Calculated properties

Calculations on orthorhombic ScPt3 [Amm2] (no spin) with r²SCAN yield a ρ_calc of 16.47 g/cm3, an energy of cohesion of 6.29 eV atom⁻¹ and a density of states at the Fermi energy of 0.732 per eV per atom. Calculations on the (211) surface of Rh2O3 [Pbcn] with r²SCAN yield a surface energy per unit area of 1.96 J/m^2. With r2SCAN+rVV10, we obtain for the (10-10) surface of TiP-type ZrAs [P63/mmc] a surface energy per unit area of 1.40 J/m^2. With r2SCAN's bands and phonons, by Fröhlich's formula, we obtain for realgar (As4S4) [P2_1/c] a Fröhlich coupling constant α of the more strongly coupled carrier (r2SCAN phonons) of 0.5. Calculations on triclinic AgVAs2Se6 [P1] with HSE06 yield a calculated electronic band gap of 1.43 eV. With rev-vdW-DF2, we obtain for rhombohedral InSb3Te6 [R-3m] a ΔEf of -0.15 eV atom⁻¹. With r²SCAN, we obtain for tetragonal CuIn3P2S2 [P-4m2] a volume of 23.5 Å³/atom. With r2SCAN+rVV10, we obtain for stannite-type Cu2ZnGeSe4 a net magnetic moment μ of 0.00 Bohr magnetons per atom. Calculations on monoclinic GaSiO3 [P2_1] with r2SCAN+rVV10 yield a ρ_calc of 3.54 g/cm3, an energy relative to the most stable decomposition products of 116 meV atom⁻¹ and an energy of cohesion of 5.71 eV atom⁻¹. With HSE06, we obtain for Ga10Si2O19 [Cmc21] a volume of 11.9 Å³/atom. With r²SCAN, we obtain for orthorhombic Nd3CuGe2(102) surface [Pnma] a surface energy per unit area of 1.08 J/m^2. With r2SCAN+U, we obtain for triclinic Cu4Mo5O17 [P-1] a net magnetic moment μ of 0.00 Bohr magnetons per atom. Calculations on the (111) surface of La2Cu2Ag [Cmmm] with LDA yield a work function Φ of 3.28 eV. With r2SCAN+rVV10, we obtain for tetragonal AgCuMgSiTe4 [I-4] a net magnetic moment μ of 0.00 Bohr magnetons per atom. Calculations on tetragonal Li4SrN2(001) surface [I4_1/amd] with r²SCAN yield a surface energy per unit area of 0.61 J/m^2. Calculations on tetragonal Ga4GeSb2Te [I-4] with HSE06+D3 yield a ΔEf of -0.19 eV atom⁻¹. With r²SCAN, we obtain for tetragonal NdMnSi [P4/nmm] a volume of 21.0 Å³/atom. Calculations on orthorhombic Ca3VN3 [Cmcm] with r2SCAN+rVV10 yield a ρ_calc of 3.23 g/cm3, an energy relative to the most stable decomposition products of -34 meV atom⁻¹ and an energy of cohesion of 5.02 eV atom⁻¹. Calculations on orthorhombic MgAlH5 [C222_1] with r²SCAN yield a modulus of rigidity of 38 GPa and an E-modulus of 91 GPa. Calculations on Sc2HfN3 [I4/mmm] with r²SCAN yield a ρ_calc of 7.54 g/cm3, an energy relative to the most stable decomposition products of 7 meV atom⁻¹, an energy of cohesion of 6.95 eV atom⁻¹ and a density of states at the Fermi energy of 0.17 per eV per atom. With r²SCAN, we obtain for orthorhombic La3Pd4Al4 [Immm] a ΔE for the lowest-energy site swap of two unlike atoms of 1.33 eV. With HSE06, we obtain for Y16C7OS8 [P-1] (no spin) a calculated electronic band gap of 0.00 eV. With r2SCAN+rVV10, we obtain for tetragonal ErMn2Ge2(103) surface [I4/mmm] a work function Φ of 4.05 eV. Calculations on tetragonal RhBe8Sn3Si4As16 [I-4] with r2SCANh yield a net magnetic moment μ of 0.03 Bohr magnetons per atom.